At the r2SCAN on HSE06 geometries level, Mn on Ga's site next to Sc on Ga's site in wurtzite GaN (P63mc) (charge 0, spin 2, about Cs symmetry, nucleus: Ga with 4 N at 1.94 to 1.96 Å, 3.12 Å from the atom with the most spin, mean of 2 alike) shows a nuclear quadrupole coupling constant (NQCC) of gallium-69 of 5.69 MHz and an atomic spin population (Voronoi partitioning) of 0.004 electrons.
According to r2SCAN on HSE06 geometries, Li on Ga's site next to interstitial H in β-Ga2O3 (C2/m) (charge 0, spin 1/2, on the Ga site with 4 O at a mean 1.84 Å, about C1 symmetry, nucleus: Ga with 6 O at 1.92 to 2.08 Å, 2.0 Å from the atom with the most spin) (remark: the sign means little, as η is near 1) has a nuclear quadrupole coupling constant (NQCC) of gallium-69 of 9.22 MHz.